| Compound | Functional | Remark | Result |
|---|---|---|---|
| the reaction Mo(NH)(CO)3* → MoN(CO)3* + H* on Mo/N-terminated β-Mo2N(001) | rev-vdW-DF2 | - | d_TS(N-H), breaking bond 1.46 Å; abs(ν_imag) at the TS, rigid slab 1224 cm-1; Bader charge on the adsorbate in the transition state (net) -2.32 e; ΔE_ZPE‡ for the forward reaction -0.22 eV |
| Ti(NH2)I4(ad) → Ti(HI)(NH)I3(ad) on TiN(100) (N/Ti-terminated) | rev-vdW-DF2 | further bonds break past the saddle | d_TS(N-H), breaking bond 1.63 Å; iodine-hydrogen distance in the activated complex (bond being formed) 1.75 Å; abs(ν_imag) at the TS, rigid slab 104 cm-1; Bader charge on the adsorbate in the transition state (net) -0.92 e; ΔE_ZPE‡ for the forward reaction -0.19 eV |
| elementary step CH3NHC* + * → CH3NC* + H* on Ru(0001) | rev-vdW-DF2 | - | d_TS(N-H), breaking bond 1.49 Å; abs(ν_imag) at the TS, rigid slab 1280 cm-1; Bader charge on the adsorbate in the transition state (net) -0.48 e; ΔE_ZPE‡ for the forward reaction -0.23 eV |